Within PET-OMAD-S (machine-learned potential), Al4Sb3P (P-43m) is found to have a highest zone-center phonon frequency of the computed cell of 361.5 cm⁻¹ and a mixing energy relative to AlSb and AlP in the F-43m structure of 39.78 meV/atom.
Within PBE, rhombohedral aluminum trifluoride is found to have a highest zone-center phonon frequency of the computed cell of 685.8 cm⁻¹.